First-principles data

formula	system	theory	remark	core-electron binding energy shift ΔCEBE of Zn 2p from the Zn mean in the defect-free film [eV]
non-crystalline InGaZnO4 formed by cooling at 3 kelvin per picosecond	Zn atom (neighbours O at 1.87, 1.89, 2.13 and 2.18 Å; nearest metal Zn at 2.85 Å; 2.38 Å from the defect) at an O vacancy (charge +2; the missing O was bonded to 1 In, 2 Ga and 1 Zn; nearest metals In at 2.2 Å, Zn at 2.4 Å, Ga at 2.5 Å, Ga at 2.8 Å and In at 3.1 Å)	LAK ΔSCF on r²SCAN geometries	not checked against measurements; a learned potential made the glass; without the cell's charged background, about 0.2 eV higher per unit of positive charge	0.55